Simulation summary

Task: estimate the LDA result for PtS2 [P63mc] (on the lattice of PbS2) (remark: doubtful: it relaxed to a cell whose proportions differ from the given one's by over 8%).
Answer: electron effective mass 0.31 electron masses

Task: estimate the PBEsol result for MoOBrCl₃ [P1].
Answer: theoretical band gap 0.85 eV

Task: estimate the HISS result for CoCu2Ti4 [R-3m] (on the lattice of CoCu2Al4).
Answer: theoretical band gap 0.00 eV

Task: estimate the r2SCAN result for C₁₈H₁₆N₂O₄ [P1̄] (-1% biaxial strain in the (100) plane).
Answer: theoretical band gap 2.82 eV